Calculated properties

According to PET-MAD-S 1.6+D3(BJ) (machine-learned potential), a (11-20) slab of ordered KCl0.6Br0.4 (R-3m) (4.5 Å slab) has an E_surf of 0.33 J/m^2.